DFT results

Calculations on Ge4Se3S (No. 31) with HSE yield a ΔH_f of -0.2 eV/atom.
Calculations on Cu2ZnSiTeSe3 (No. 8) with HSE yield a ΔH_f of -0.5 eV/atom.
With HSE, we obtain for CuAuTeSe3 (No. 11) a ΔH_f of -0.1 eV/atom.
Calculations on TiNiSi-type LaPdSn with r²SCAN+rVV10 yield a ΔH_f of -1.0 eV/atom.
Calculations on Tl3NbS4 (No. 217) with r²SCAN yield a ΔH_f of -0.8 eV/atom.
Calculations on ditungsten trinitride (No. 8) with r²SCAN yield a ΔH_f of -0.6 eV/atom.
With r²SCAN, we obtain for bismuth copper oxyselenide (No. 129) a ΔH_f of -0.7 eV/atom.
With r²SCAN, we obtain for YNiGe2 (No. 63) a ΔH_f of -0.7 eV/atom.
With HSE, we obtain for indium phosphate (No. 62) a ΔH_f of -2.1 eV/atom.
Calculations on K2HgGeSe4 (No. 121) with HSEsol yield a ΔH_f of -0.8 eV/atom.
With r²SCAN+rVV10, we obtain for Th3IrTe2 (No. 12) a ΔH_f of -1.3 eV/atom.
With rev-vdW-DF2, we obtain for HgC4F6 (No. 2) a ΔH_f of -0.8 eV/atom.
With r²SCAN, we obtain for CdZn3O4 (No. 156) a ΔH_f of -1.5 eV/atom.
With r²SCAN+rVV10, we obtain for Li2Ca3Zn2P4 (No. 164) a ΔH_f of -1.0 eV/atom.
With HSE06+D3, we obtain for HgTeSe2 (No. 4) a ΔH_f of -0.1 eV/atom.
With r²SCAN, we obtain for Y3SbO7 (No. 63) a ΔH_f of -3.2 eV/atom.
Calculations on RbAu3Se2 (P-3m1) with rev-vdW-DF2 yield a ΔH_f of -0.4 eV/atom.
Calculations on BaGa4O7 (No. 15) with HSE yield a ΔH_f of -2.2 eV/atom.
With HSE, we obtain for K3AlO3 (No. 12) a ΔH_f of -2.0 eV/atom.
Calculations on Ca2ZrTiSi2O10 (P-1) with r²SCAN yield a ΔH_f of -3.4 eV/atom.
Calculations on Sc3GeN (P4/mbm) with GGA-PBEsol yield a ΔH_f of -1.3 eV/atom.
Calculations on alpha-potassium nitrate (No. 62) with HSE yield a ΔH_f of -1.0 eV/atom. Experiment gives it a formation enthalpy of -494.63 kJ/mol (298.15 K).
With r²SCAN0, we obtain for dysprosium niobate (No. 15) a ΔH_f of -3.5 eV/atom.
With r²SCAN+rVV10, we obtain for Ag2GeTeS2 (No. 9) a ΔH_f of -0.2 eV/atom.
Calculations on thallium tetrafluoroaluminate (No. 123) with r²SCAN+rVV10 yield a ΔH_f of -3.3 eV/atom.
With r²SCAN, we obtain for Ho2Ga3Si (Pmm2) a ΔH_f of -0.7 eV/atom.
With r²SCAN, we obtain for WC-type NbN (P-6m2) a ΔH_f of -1.3 eV/atom. When NbN (phase not stated) is measured, the formation enthalpy is -235.1 kJ/mol (298 K).
Calculations on Ba2YGaTe5 (No. 36) with r²SCAN+rVV10 yield a ΔH_f of -1.5 eV/atom.
Calculations on NaCdSbS3 (No. 15) with r²SCAN yield a ΔH_f of -0.8 eV/atom.
With r²SCAN, we obtain for KSn4Se8 (No. 166) a ΔH_f of -0.6 eV/atom.
With HSE06+D3, we obtain for anticotunnite rubidium sulfide a ΔH_f of -1.2 eV/atom. Measurements on Rb2S (Fm-3m) find a formation enthalpy of -360.7 kJ/mol.
With HSEsol, we obtain for InAsO3 (R3m) a ΔH_f of -1.4 eV/atom.